Li₂Cu₂US₄ (space group C2/m) / HSE06 / calculated energy gap: 1.73 eV
Cu<sub>4</sub>AgAl<sub>3</sub> (space group No. 51) / r²SCAN (remark: metallic, and in good metals electrons carry most of the heat) / B/G: 2.38 / longitudinal sound velocity: 5.52 km s⁻¹ / transverse sound velocity: 2.87 km s⁻¹ / average sound velocity: 3.21 km s⁻¹ / Θ<sub>D</sub>: 403 K / amorphous limit of the lattice thermal conductivity: 1.1 W/m-K
Ba<sub>3</sub>SrNb<sub>2</sub>O<sub>9</sub> (space group No. 176) / r²SCAN / electron band mass: 2.70 m0
AuGeAs2 (space group I-42d) / r²SCAN / interband ε<sub>2</sub> at 3 eV: 11 / interband ε<sub>2</sub> at 5 eV: 8.4
Tb<sub>3</sub>ReO<sub>7</sub> (space group No. 38) / r²SCAN / largest sphere-integrated spin magnetic moment (4f moments omitted): 0.82 Bohr magnetons / ΔE (lowest non-altermagnetic order minus lowest altermagnetic order): -58 meV per magnetic atom
Sc<sub>3</sub>ZrP<sub>4</sub> (space group No. 65) / r²SCAN / C<sub>11</sub>: 210 GPa / C<sub>12</sub>: 40.6 GPa / C<sub>13</sub>: 85.9 GPa / C<sub>22</sub>: 258 GPa / C<sub>23</sub>: 40.1 GPa / C<sub>33</sub>: 212 GPa
YbMnCoGe2 (space group I-4m2) / r²SCAN / DOS at E<sub>F</sub> with SOC: 1.29 per eV per atom
Sr<sub>3</sub>CaMn<sub>2</sub>Ti<sub>2</sub>O<sub>12</sub> (space group No. 35) / HSE06 / calculated energy gap: 1.97 eV